Computed values

formula, space group, functional, remark, result
β-Zr2O(PO4)2, -, DFT-HSE06, -, computed minimum direct band gap 6.16 eV; computed band gap in the presence of spin-orbit coupling 6.02 eV
Ba3La2Ti2Nb2O15, P-3m1, DFT-HSE06, -, computed minimum direct band gap 4.04 eV; computed band gap in the presence of spin-orbit coupling 4.02 eV
K2CdNiF6, Fm-3m, r2SCAN+U, -, computed minimum direct band gap 4.15 eV
Li2PrNpO2Se2, P4mm, DFT-HSE06, 4f levels left out, computed minimum direct band gap 2.23 eV
Rb2Li2CeSe4, C2/m, DFT-HSE06, -, computed minimum direct band gap 2.09 eV; computed band gap in the presence of spin-orbit coupling 1.73 eV; computed minimum vertical band gap in the presence of SOC 1.93 eV
CsNaWF6, P-31c, DFT-HSE06, -, computed minimum direct band gap 2.08 eV
VHTe2, R3m, DFT-HSE06, -, computed minimum direct band gap 1.74 eV; computed band gap in the presence of spin-orbit coupling 1.21 eV; computed minimum vertical band gap in the presence of SOC 1.58 eV
Bi2Ti3(PO4)6, R3, DFT-HSE06, -, computed minimum direct band gap 4.12 eV; computed band gap in the presence of spin-orbit coupling 4.02 eV; computed minimum vertical band gap in the presence of SOC 4.08 eV
C16H12Ca3N2O16, P-1, DFT-HSE06, -, computed minimum direct band gap 4.31 eV; computed band gap in the presence of spin-orbit coupling 4.28 eV
LaScS3, Pnma, DFT-HSE06, -, computed minimum direct band gap 2.79 eV; computed band gap in the presence of spin-orbit coupling 2.78 eV
RbK2PdF5, P4/mbm, DFT-r2SCAN, -, computed minimum direct band gap 2.79 eV
VF4, P2_1/c, DFT-HSE06, -, computed minimum direct band gap 4.05 eV
Rb2Ac2USe6, C2/m, r2SCAN+rVV10, -, computed minimum direct band gap 0.97 eV; computed band gap in the presence of spin-orbit coupling 0.82 eV
Mn3Ti3Sn2O16, Cm, DFT-HSE06, -, computed minimum direct band gap 3.46 eV; computed band gap in the presence of spin-orbit coupling 3.37 eV
C16H20Cl2CuN4O10, P-1, DFT-HSE06, -, computed minimum direct band gap 4.00 eV
Ra3ThSe7, Imm2, r2SCAN+rVV10, -, computed minimum direct band gap 1.34 eV; computed band gap in the presence of spin-orbit coupling 1.19 eV